Relaxed structures from a DFT study of the aqueous cleavage of the Si-O bond of SiF-O at a corner of the prism Si6O9, on the edge between its two triangles, whose other corners bear H (a cluster model of SiO2) by F⁻; 3 further explicit waters

They can include metastable forms and fragments. Learned potentials proposed many of the starting structures.

The reactants' complex (2 F, 11 H, 12 O and 6 Si atoms, charge -1, singlet), relaxed in B3LYP-D4 in a continuum of water:
31
pbc="F F F"
F -1.71 2.53 0.462
Si -0.67 1.556 -0.234
O 0.56 1.225 0.768
Si 1.409 -0.173 0.985
O 2.761 -0.054 0.063
Si 3.078 0.149 -1.527
O 2.304 -1.023 -2.384
Si 0.851 -1.063 -3.155
O -0.268 -1.706 -2.151
Si -0.808 -1.381 -0.637
O 0.497 -1.378 0.353
O -1.386 0.165 -0.658
O 0.467 0.513 -3.439
Si 0.962 1.913 -2.735
O 2.403 1.567 -2.026
O -0.111 2.308 -1.558
F -1.495 -0.391 2.345
O -0.659 1.627 3.733
O -0.737 -2.774 3.006
O -3.887 -0.127 1.392
H 1.773 -0.39 2.377
H 4.518 0.127 -1.755
H 0.913 -1.834 -4.391
H -1.826 -2.347 -0.253
H 1.065 3.007 -3.691
H -0.042 2.094 3.152
H -0.974 0.853 3.187
H -1.229 -2.99 3.811
H -1.036 -1.853 2.761
H -3.765 0.079 0.454
H -2.958 -0.225 1.746

The products' complex (2 F, 11 H, 12 O and 6 Si atoms, charge -1, singlet), relaxed in B3LYP-D4 in a continuum of water:
31
pbc="F F F"
F 1.122 2.778 2.238
Si 0.4 1.299 2.222
O 1.403 -0.006 2.5
Si 2.451 -0.91 1.651
O 1.737 -2.317 1.209
Si 0.758 -2.956 0.078
O 1.182 -2.38 -1.404
Si 0.568 -1.139 -2.291
O 1.334 0.242 -1.887
Si 1.851 0.973 -0.511
O 2.849 -0.067 0.293
O 0.586 1.237 0.464
O -1.018 -1.024 -1.87
Si -1.878 -1.595 -0.572
O -0.783 -2.448 0.321
O -2.554 -0.404 0.279
F 0.13 1.463 3.901
O -1.325 2.885 -0.755
O -2.126 1.453 -3.002
O -1.253 1.117 1.986
H 3.647 -1.22 2.432
H 0.858 -4.413 0.122
H 0.717 -1.385 -3.722
H 2.585 2.178 -0.901
H -2.948 -2.468 -1.058
H -1.861 1.992 -2.221
H -2.081 2.954 -0.152
H -1.765 1.129 2.808
H -1.871 0.55 -2.746
H -2.022 0.193 0.879
H -0.694 2.29 -0.292

An intermediate (2 F, 11 H, 12 O and 6 Si atoms, charge -1, singlet), relaxed in B3LYP-D4 in a continuum of water:
31
pbc="F F F"
F -3.192 1.327 0.985
Si -1.727 0.776 0.493
O -0.413 1.776 0.178
Si 1.065 2.049 0.812
O 2.118 0.952 0.192
Si 2.319 -0.664 0.122
O 2.405 -1.268 1.647
Si 1.228 -1.834 2.653
O 0.669 -0.594 3.553
Si -0.107 0.819 3.202
O 0.971 1.813 2.435
O -1.296 0.538 2.162
O 0.033 -2.378 1.665
Si -0.402 -1.971 0.13
O 0.974 -1.339 -0.551
O -1.552 -0.841 0.111
F -2.276 1.086 -1.116
O -2.276 -0.785 -3.093
O 0.257 2.158 -2.67
O 0.47 -0.563 -3.342
H 1.541 3.393 0.501
H 3.514 -0.983 -0.651
H 1.735 -2.894 3.518
H -0.534 1.418 4.467
H -0.841 -3.155 -0.603
H -2.35 -0.121 -2.374
H -2.768 -0.406 -3.836
H -0.201 2.068 -1.815
H 0.388 1.227 -2.959
H 0.754 -0.907 -2.477
H -0.507 -0.699 -3.34

An intermediate (2 F, 11 H, 12 O and 6 Si atoms, charge -1, singlet), relaxed in B3LYP-D4 in a continuum of water:
31
pbc="F F F"
F -2.233 1.29 0.806
Si -0.835 0.368 1.243
O 0.63 -0.385 1.816
Si 2.121 -0.688 1.315
O 2.303 -2.311 1.051
Si 1.447 -3.43 0.228
O 1.494 -3.065 -1.379
Si 0.466 -2.157 -2.292
O 0.999 -0.614 -2.315
Si 1.171 0.561 -1.165
O 2.364 0.08 -0.129
O -0.19 0.709 -0.333
O -0.989 -2.228 -1.542
Si -1.403 -2.479 0.045
O -0.132 -3.349 0.661
O -1.628 -1.109 0.827
F -1.429 0.368 2.833
O -0.145 4.012 -0.061
O -2.321 2.927 -1.319
O -0.033 2.114 1.772
H 3.164 -0.289 2.264
H 2.005 -4.756 0.476
H 0.392 -2.67 -3.658
H 1.58 1.783 -1.86
H -2.609 -3.309 0.094
H -0.923 3.733 -0.606
H -0.377 4.885 0.292
H -2.315 2.231 -0.622
H -2.075 2.465 -2.135
H -0.405 2.454 2.6
H -0.093 2.857 1.095

An intermediate (2 F, 11 H, 12 O and 6 Si atoms, charge -1, singlet), relaxed in B3LYP-D4 in a continuum of water:
31
pbc="F F F"
F 0.948 3.261 0.313
Si 0.612 1.773 -0.469
O 1.949 1.052 0.412
Si 2.966 -0.171 0.371
O 2.801 -1.055 1.763
Si 1.495 -1.548 2.607
O 0.736 -2.739 1.754
Si -0.45 -2.627 0.623
O 0.215 -2.442 -0.857
Si 1.061 -1.225 -1.598
O 2.546 -1.145 -0.9
O 0.253 0.156 -1.354
O -1.306 -1.264 0.976
Si -0.879 0.137 1.792
O 0.404 -0.332 2.73
O -0.548 1.319 0.781
F 1.678 2.183 -1.762
O -3.188 1.983 -1.309
O -2.24 -0.277 -1.489
O -0.713 2.527 -1.371
H 4.384 0.183 0.257
H 1.908 -2.037 3.92
H -1.301 -3.814 0.638
H 1.2 -1.594 -3.009
H -1.991 0.5 2.674
H -2.766 0.666 -1.399
H -3.562 2.155 -0.431
H -1.219 -0.041 -1.502
H -2.356 -0.75 -0.638
H -0.417 2.838 -2.236
H -2.221 2.329 -1.287

A reactant or product on its own (1 F, 5 H, 9 O and 6 Si atoms, singlet), relaxed in B3LYP-D4 in a continuum of water:
21
pbc="F F F"
F -3.534 -0.236 1.467
Si -2.074 -0.134 0.859
O -1.112 -1.133 1.688
Si 0.473 -1.565 1.645
O 0.804 -2.134 0.14
Si 1.391 -1.396 -1.209
O 2.193 -0.066 -0.668
Si 2.043 0.819 0.71
O 1.376 -0.203 1.815
O 0.99 2.04 0.434
Si -0.552 2.251 -0.058
O -0.742 1.543 -1.529
Si -1.203 0.032 -1.981
O 0.125 -0.905 -2.122
O -2.101 -0.536 -0.715
O -1.536 1.396 0.958
H 0.743 -2.547 2.686
H 2.254 -2.279 -1.983
H 3.322 1.352 1.161
H -0.896 3.666 -0.075
H -1.964 0.034 -3.223

A reactant or product on its own (2 F, 6 H, 9 O and 6 Si atoms, singlet), relaxed in B3LYP-D4 in a continuum of water:
23
pbc="F F F"
O -1.915 -1.933 -2.527
Si -1.317 -0.471 -2.927
O 0.321 -0.422 -2.748
Si 1.32 0.318 -1.682
O 0.406 1.429 -0.882
Si -1.224 1.616 -0.744
O -1.894 0.706 -1.929
O -1.683 1.027 0.712
Si -1.167 -0.074 1.791
O -0.229 -1.184 1.021
Si 1.395 -1.379 0.847
O 1.853 -0.782 -0.594
O 2.071 -0.455 2.045
Si 1.447 0.629 3.064
F 1.817 0.265 4.562
F 2.081 2.061 2.809
O -0.153 0.674 2.869
H -1.775 -2.296 -1.637
H -1.701 -0.22 -4.314
H 2.46 0.932 -2.354
H -1.623 3.015 -0.852
H -2.291 -0.685 2.486
H 1.802 -2.771 0.983
